DFT results

GGA-PBEsol gives Co$_{6}$TiZr$_{2}$Sc$_{3}$ [Cmmm, #65] a bulk modulus B of 136 GPa.
HSE predicts that Pt$_{2}$NbMn [P4/mmm, #123] has a bulk modulus B of 190 GPa.
GGA-PBEsol gives ordered Ga$_{0.2}$Al$_{0.8}$Sb [I$\bar{4}$, #82] a bulk modulus B of 53 GPa.
SevenNet-0 (machine-learned potential) gives Mg2CdPt3Zn2 [Immm] a bulk modulus B of 114 GPa.
PET-OMat-S (machine-learned potential) gives Sc$_{2}$GeTe [R3m, #160] a bulk modulus B of 65 GPa.
GGA-PBEsol predicts that Ti$_{6}$CSb [R$\bar{3}$, #148] has a bulk modulus B of 132 GPa.
rigid-ion Morse (force field) predicts that Zr$_{3}$SrBa$_{2}$O$_{9}$ [P3m1, #156] (remark: doubtful) has a bulk modulus B of 181 GPa.
GGA-PBEsol predicts that SnRaO$_{3}$ [Pm$\bar{3}$m, #221] has a bulk modulus B of 146 GPa.
PET-OMat-S (machine-learned potential) gives WCo2Ni [P4/mmm] a bulk modulus B of 248 GPa.
HSE predicts that Al$_{4}$AsTe$_{3}$ [I4/mmm, #139] has a bulk modulus B of 67 GPa.
r²SCAN predicts that MgBeSe2 [I-42d] has a bulk modulus B of 64 GPa.
HSE predicts that Rh4Sn7Pb [P-43m] has a bulk modulus B of 114 GPa.
GGA-PBEsol predicts that VB$_{2}$ [R$\bar{3}$m, #166] has a bulk modulus B of 252 GPa. In experiments on VB2 (P6/mmm), the bulk modulus is 286 GPa.
HSE gives ordered Cs$_{0.75}$K$_{0.25}$I [Cmmm, #65] a bulk modulus B of 9 GPa.
PET-OMAD-S (machine-learned potential) predicts that Sr4O3F2 [C2/m] has a bulk modulus B of 65 GPa.
GGA-PBEsol gives Mg$_{2}$BaP$_{2}$O$_{8}$ [R$\bar{3}$, #148] a bulk modulus B of 73 GPa.
PBEsol+U+D4 predicts that Zn$_{3}$Se$_{2}$Te [P3m1, #156] has a bulk modulus B of 62 GPa.
GGA-PBEsol gives BiScO$_{4}$ [P2/c, #13] a bulk modulus B of 142 GPa.
SevenNet-l3i5 (machine-learned potential) predicts that Ca3MgRh4N4 [I4/mmm] has a bulk modulus B of 95 GPa.
GGA-PBEsol gives MgGeO$_{3}$ ilmenite a bulk modulus B of 178 GPa. Experiment gives MgGeO3 (R-3) a bulk modulus of 195 GPa (ilmenite, powder, isothermal, diamond anvil cell XRD).
HSE predicts that AlCr$_{6}$Ge [Pm$\bar{3}$, #200] has a bulk modulus B of 256 GPa.
GGA-PBEsol gives GaIn$_{2}$Zr [P4/mmm, #123] a bulk modulus B of 91 GPa.
GGA-PBEsol predicts that Ru$_{3}$TiSc$_{2}$Si$_{3}$ [Amm2, #38] has a bulk modulus B of 184 GPa.
GGA-PBEsol gives AuNiPt$_{4}$ [P4/mmm, #123] a bulk modulus B of 251 GPa.